Computed values

1. AuGaS2 in P42/m: DD-RSH-CAM theoretical direct gap E$_{g}$,dir 5.248 eV
2. Al5As4Sb in I-4, -0.8% uniaxial strain along [001]: SCAN theoretical direct gap E$_{g}$,dir 2.060 eV
3. orthorhombic In$_{3}$GaP$_{3}$Sb in Pmm2: HSE06 theoretical direct gap E$_{g}$,dir 0.553 eV, Voigt–Reuss–Hill shear modulus 34.76 GPa, Young's modulus E in the Hill approximation 88.24 GPa, Hill-averaged Poisson ratio 0.269, theoretical Vickers hardness (H$_{v}$, empirical model) 5.249 GPa, longitudinal sound velocity v$_{l}$ (polycrystalline) 4.705 km/s
4. SrYScTe4 in P2/m, +2.4% biaxial strain in the (001) plane: DD-RSH-CAM theoretical direct gap E$_{g}$,dir 1.668 eV
5. tetragonal WO$_{3}$ in P4/nmm, under +3% shear between [001] and [110]: r2SCAN0 theoretical direct gap E$_{g}$,dir 2.792 eV, ΔE vs. the undeformed cell 2.477 meV/atom, shearing stress 1.931 GPa [experiment: unstrained WO3 (P21/c): smallest direct gap 3.5 eV (direct optical gap, photoelectrochemical)]
6. MgSiO3 in R3c, at 4.5 GPa: HSE06 theoretical direct gap E$_{g}$,dir 7.901 eV [experiment: MgSiO3 (enstatite, Pbca) at ambient pressure: band gap 8.8 eV (300 K, normal-incidence specular reflectance)]
7. orthorhombic GaAl$_{7}$N$_{8}$ in Cmmm, biaxially strained by +2% in the (001) plane: DD-RSH-CAM theoretical direct gap E$_{g}$,dir 5.404 eV
8. orthorhombic InNbO$_{4}$ in Pnc2, +2.4% biaxial strain in (001), no Poisson relaxation: DD-r2SCANH theoretical direct gap E$_{g}$,dir 5.381 eV
9. Na2LaSbTe4 in P2/m: LDA theoretical direct gap E$_{g}$,dir 1.099 eV
10. orthorhombic LuScInF$_{7}$ in Amm2: HSE06 theoretical direct gap E$_{g}$,dir 5.564 eV
11. orthorhombic Ba$_{4}$Li$_{3}$AgP$_{4}$ in Imm2: HISS+SOC theoretical direct gap E$_{g}$,dir 1.792 eV
12. Al3PAs2 in I-4m2, +2% biaxial strain in the (001) plane, other dimensions held: LDA theoretical direct gap E$_{g}$,dir 1.777 eV